W (wolfram) (Im-3m), interstitial boron atom at a ⟨100⟩-type edge dislocation, Burgers vector ⟨100⟩, line along ⟨011⟩, glide plane (011), one defect per 8.9 Å of line | RPBE on PBEsol geometries (remark: the same calculation in r2SCAN missed its lab check) | binding energy to the dislocation (positive if they attract): 3.61 eV